DFT results

compound  case  method  remark  O 1s binding energy shift without final-state effects, relative to the O average in the defect-free film [eV]  O 1s binding energy shift without final-state effects, relative to the same atom in the absence of the defect [eV]
amorphous InGaZnO4 of low density (4.75 g/cm³)  O atom (bonded to 2 In and 2 Zn; 3.85 Å from the defect) at interstitial H (charge +1; as a hydroxyl; nearest metals Ga at 2.4 Å, In at 2.7 Å, Ga at 3.3 Å, Zn at 3.5 Å and Ga at 3.7 Å)  DFT-r2SCAN  not checked against measurements; a learned potential made the glass; without the cell's charged background, about 0.2 eV higher per unit of positive charge; with the core hole its sign may differ  0.27  0.02